{"formula": "an interstitial O2 molecule in amorphous In-Ga-Zn oxide (In:Ga:Zn = 1:4:1)", "case": "Fermi level at the conduction band minimum, against O2 gas", "xc": "HISS", "remark": "a learned potential made the glass; not checked against measurements, and a related check on crystals missed; without dispersion", "standard deviation of the energy of formation at charge 0 across sites neighbouring voids [eV]": 0.46, "standard deviation of the energy of formation at charge -1 across sites neighbouring voids [eV]": 0.41, "standard deviation of the energy of formation at charge -2 across sites neighbouring voids [eV]": 0.25}